First-principles data

α-Sn (Fd-3m) / PET-MAD-S 1.6 (machine-learned potential) / E − Eβ-Sn -132.8 meV/atom